First-principles data

Compound; Case; Method; Remark; Al Bader charge (ground state) [e]; QTAIM charge of Al in the presence of the core hole, including the hole's charge [e]
clean (0001)-oriented α-Al2O3 surface; "surface Al atom (bonded to H and 3 O; 0.6 Å above the adsorbate-free surface's top heavy atom; one of 2 alike) beside reacted SiH2 (split into Si (on O) and 2 × H (on Al)), 0.73 nm⁻² coverage"; r²SCAN on r²SCAN+rVV10 geometries; other products may be lower; 2.41; 2.72